Calculated properties

tetragonal Ru5Ir4 (I4/mmm), (1 0 0) surface plane, 8.0 Å thick layer
functional: DFT (r2SCAN)
DOS near E_F (about ±0.2 eV): 1.276 states/eV per atom

InVCGe (R3m), sheet, 1 layer
functional: r²SCAN+rVV10
DOS near E_F (about ±0.2 eV): 0.457 states/eV per atom

monoclinic UTi2O6 (C2/m), (0 1 0) surface plane, 5.6 Å thick layer
functional: EV93
remark: doubtful
DOS near E_F (about ±0.2 eV): 0.374 states/eV per atom
spin polarisation near the Fermi level: 96.71 %

orthorhombic WIrO4 (Cmmm), (0 1 0) surface plane, 10.0 Å thick layer
functional: DFT (r2SCAN)
DOS near E_F (about ±0.2 eV): 0.358 states/eV per atom

tetragonal Zr4PtSi (P4/mcc), (1 0 1) surface plane, 8.3 Å thick layer
functional: DFT (r2SCAN)
DOS near E_F (about ±0.2 eV): 0.936 states/eV per atom

monoclinic ScZrCoSi2 (C2/m), (0 0 1) surface plane, 8.2 Å thick layer
functional: HSEsol
DOS near E_F (about ±0.2 eV): 0.667 states/eV per atom

tetragonal ordered Sr1.5Ca0.5Zn (P4/mmm), (1 1 0) surface plane, 8.2 Å thick layer
functional: optB88-vdW
remark: doubtful
DOS near E_F (about ±0.2 eV): 0.881 states/eV per atom

monoclinic YCuSi3 (P2/m), (1 1 0) surface plane, 8.4 Å thick layer
functional: HSEsol
DOS near E_F (about ±0.2 eV): 0.162 states/eV per atom

rhombohedral Au2Cu3 (R-3m), (0001) surface plane, 14.3 Å thick layer
functional: WC
DOS near E_F (about ±0.2 eV): 0.322 states/eV per atom

cubic HfPdAgIn (F-43m), (1 1 0) surface plane, 11.6 Å thick layer
functional: DFT (r2SCAN)
DOS near E_F (about ±0.2 eV): 0.541 states/eV per atom

tetragonal YNiSiN (P4/nmm), (1 0 0) surface plane, 9.0 Å thick layer
functional: DFT (LDA)
DOS near E_F (about ±0.2 eV): 0.587 states/eV per atom

tetragonal ScGeTe (P4/nmm), (1 0 0) surface plane, 5.7 Å thick layer
functional: r²SCAN+SOC
remark: doubtful
DOS near E_F (about ±0.2 eV): 0.550 states/eV per atom

tetragonal YCo2Ge2 (I4/mmm), (1 0 0) surface plane, 5.8 Å thick layer
functional: hybrid DFT (HSE06)
remark: doubtful
DOS near E_F (about ±0.2 eV): 0.476 states/eV per atom

cubic TiAu2Al (Fm-3m), (1 1 0) surface plane, 6.8 Å thick layer
functional: hybrid DFT (HSE06)
DOS near E_F (about ±0.2 eV): 0.688 states/eV per atom

FePd3 (R-3m), (11-20) surface, 6.8 Å film
functional: hybrid DFT (HSE06)
remark: doubtful: the cells may be in different spin or electronic states, so their differences needn't come from the stated change
DOS near E_F (about ±0.2 eV): 0.355 states/eV per atom
spin polarisation near the Fermi level: -36.07 %
max. atomic spin moment m_s: 3.473 Bohr magnetons

orthorhombic Co6Ni3Cu (Amm2), (1 1 0) surface plane, 7.6 Å thick layer
functional: hybrid DFT (HSE06)
remark: doubtful: the run may have ended in a false, metastable or unconverged electronic or spin state
DOS near E_F (about ±0.2 eV): 0.138 states/eV per atom
spin polarisation near the Fermi level: 9.73 %
max. atomic spin moment m_s: 2.233 Bohr magnetons

orthorhombic YScNi2Zn (Imm2), (1 0 0) surface plane, 10.3 Å thick layer
functional: DFT (r2SCAN)
DOS near E_F (about ±0.2 eV): 0.636 states/eV per atom

Ni8P (I4/mmm), (101) surface, 9.4 Å film
functional: DFT (r2SCAN)
DOS near E_F (about ±0.2 eV): 1.013 states/eV per atom
spin polarisation near the Fermi level: -56.12 %
max. atomic spin moment m_s: 0.736 Bohr magnetons

orthorhombic Mg3PdAu (Cmcm), (0 1 0) surface plane, 7.9 Å thick layer
functional: hybrid DFT (HSE06)
remark: doubtful
DOS near E_F (about ±0.2 eV): 0.310 states/eV per atom

rhombohedral Ru2Co2NiAl5 (R-3m), (11-20) surface plane, 8.2 Å thick layer
functional: DFT-PBEsol
DOS near E_F (about ±0.2 eV): 0.720 states/eV per atom

full-Heusler ZrNi2Ga, (1 1 0) surface plane, 10.7 Å thick layer
functional: rev-vdW-DF2
DOS near E_F (about ±0.2 eV): 0.666 states/eV per atom

tetragonal Sc2IrPt (P4/mmm), (1 1 0) surface plane, 4.5 Å thick layer
functional: HISS
remark: doubtful
DOS near E_F (about ±0.2 eV): 0.579 states/eV per atom

SrPd2Si2, (100)-cut slab, around 8 angstroms thick, outermost palladium swapped out for zinc
functional: DFT-PBEsol
DOS near E_F (about ±0.2 eV): 0.386 states/eV per atom

orthorhombic Rh3CuZn2 (Cmmm), (0 1 0) surface plane, 6.3 Å thick layer
functional: HISS
DOS near E_F (about ±0.2 eV): 0.410 states/eV per atom

orthorhombic Zr2Co2Al (Immm), (0 1 0) surface plane, 15.6 Å thick layer
functional: r²SCAN+rVV10
DOS near E_F (about ±0.2 eV): 0.777 states/eV per atom

tetragonal AuZn2Ga (P4/mmm), (1 1 0) surface plane, 7.4 Å thick layer
functional: DFT (LDA)
remark: doubtful
DOS near E_F (about ±0.2 eV): 0.279 states/eV per atom

hexagonal Ti4AlSiC2 (P-6m2)
functional: DFT-PBEsol
DOS near E_F (about ±0.2 eV): 0.384 states/eV per atom
Hill shear modulus: 123.9 GPa
VRH-averaged elastic modulus E: 295.2 GPa
elastic stiffness c11: 316.6 GPa
elastic stiffness c12: 71.42 GPa
elastic stiffness c13: 87.93 GPa

tetragonal NdRhSi3 (I4mm), (1 0 0) surface plane, 4.2 Å thick layer
functional: mBEEF
DOS near E_F (about ±0.2 eV): 0.867 states/eV per atom
spin polarisation near the Fermi level: 63.55 %
max. atomic spin moment m_s: 3.147 Bohr magnetons

tetragonal V5RuFe4 (P4/mmm), (1 0 1) surface plane, 8.5 Å thick layer
functional: DFT-PBEsol
remark: doubtful
DOS near E_F (about ±0.2 eV): 1.081 states/eV per atom
spin polarisation near the Fermi level: 16.89 %
max. atomic spin moment m_s: 1.319 Bohr magnetons

MnFe4 (I4/mmm), (001) surface, 7.0 Å film
functional: DFT (LDA)
DOS near E_F (about ±0.2 eV): 1.550 states/eV per atom
spin polarisation near the Fermi level: 4.27 %
max. atomic spin moment m_s: 2.752 Bohr magnetons

tetragonal Mn2Co (I4_1/amd), (0 0 1) surface plane, 5.2 Å thick layer
functional: DFT (r2SCAN)
remark: not the ground state
DOS near E_F (about ±0.2 eV): 0.559 states/eV per atom
spin polarisation near the Fermi level: -21.15 %
max. atomic spin moment m_s: 4.138 Bohr magnetons

orthorhombic Ca2Ag (Pnma), (1 1 0) surface plane, 3.5 Å thick layer
functional: DFT-PBEsol
remark: doubtful
DOS near E_F (about ±0.2 eV): 0.794 states/eV per atom